Calculated properties

1. Au2CuSn (P63/mmc): r²SCAN K_0 109 GPa
2. TaRe (Fd3̄m): r²SCAN K_0 296 GPa